First-principles data

PbCuI3 in R-3
functional: r2SCAN+rVV10
net magnetic moment: 0.00 μB per atom

CrSiN2 in I-42d
functional: r2SCAN+rVV10
net magnetic moment: 0.00 μB per atom

CsTl(BF4)2 in I-4m2
functional: DFT (PBE)
net magnetic moment: 0.00 μB per atom

LiPuO3 in P6_3/mmc
functional: DFT (r2SCAN)
net magnetic moment: 0.00 μB per atom